tetragonal Mn$_2$Gd$_2$O$_5$S$_2$ in I4/mmm by r2SCAN meta-GGA → Curie Weiss temperature -65 K
triclinic CuICl$_2$ in P$\bar{1}$ by HSE06 hybrid DFT → sizes of the largest moments within atomic spheres (Cu) 0.64 μB, sizes of the largest moments within atomic spheres (Cl) 0.14 μB
monoclinic VSbF$_5$ in C2/c by r²SCAN+U → electron effective mass 2.60 m_e
Y6RhAs2 in P-62m by r²SCAN+rVV10 → site moments (Rh) 0.14 μB
trigonal ULi$_2$F$_6$ in P$\bar{3}$1m by r²SCAN+U shifted to the HSE06 gap → onset of direct absorption at 1 per μm 6.81 eV, calculated onset above band gap 3.15 eV, onset of direct absorption at 10 per μm 6.99 eV, direct absorption at 589 nm 0.00 per μm, efficiency of an ideal solar cell 0.5 μm thick by direct absorption 0.0 %
MnFe2F8 in I-42m by r²SCAN+U shifted to the HSE06 gap → refractive index at long wavelengths 1.67, electronic permittivity 2.80, refractive index at 589 nm 1.72, birefringence at long wavelengths 0.032, birefringence at 589 nm 0.039, Abbe number 19
orthorhombic Ga$_3$Pd$_2$Mg$_3$ in Cmcm by r2SCAN meta-GGA → unscreened plasma energy of free electrons 6.02 eV, least unscreened plasma energy over polarisations 4.84 eV, lowest plasmon 13.67 eV, plasmonic quality −ε1/ε2 at 633 nm 1.3, sunlight absorbed by an opaque piece 24 %, daylight through a 10 nm film 30 %
Y4Sb2PSe in P2/m by r²SCAN+rVV10 → field gradient Vzz (P) -0.78 ×10²¹ V/m², field gradient's asymmetry (P) 0.41, field gradient Vzz (Se) -2.96 ×10²¹ V/m², field gradient's asymmetry (Se) 0.32